Calculations on the (201) face of HfNb₆Mo₂ (space group C2/m) with r²SCAN yield a surface energy per unit area of 2.51 J m⁻².
With r²SCAN, we obtain for the (321) surface of Mo3Al2C (space group P4132) a surface energy per unit area of 2.35 J m⁻².
Calculations on the (102) face of ordered Hg₀.₇₅Zn₀.₂₅Se (space group I4̄2m) with r²SCAN+rVV10 yield a surface energy per unit area of 0.36 J m⁻².
With r²SCAN, we obtain for the (0001) face of InTaS₂ (space group P6̄m2) a surface energy per unit area of 0.29 J m⁻².
With r²SCAN, we obtain for the (110) face of TbZn₂Ga₂ (space group I4/mmm) a surface energy per unit area of 1.36 J m⁻².
With r²SCAN, we obtain for the (210) face of ScZr₂Sb (space group P4₂/mmc) a surface energy per unit area of 1.38 J m⁻².
Calculations on the (010) face of TaSn₂ (space group Fddd) with LDA yield a surface energy per unit area of 1.49 J m⁻².
Calculations on the (023) surface of Zr4BN2 (space group Cmcm) with r²SCAN yield a surface energy per unit area of 1.99 J m⁻².
Calculations on the (100) face of Ga₄SnSb₂Se (space group I4̄) with r²SCAN yield a surface energy per unit area of 0.60 J m⁻².
Calculations on the (211) face of SrAg₉Ga₂ (space group I4₁/amd) with r²SCAN yield a surface energy per unit area of 0.89 J m⁻².
Calculations on the (51-2) surface of AgCdGaTe3 (space group Cm) with r²SCAN yield a surface energy per unit area of 0.27 J m⁻².
With r²SCAN, we obtain for the (015) surface of TiW3 (space group Immm) a surface energy per unit area of 3.42 J m⁻².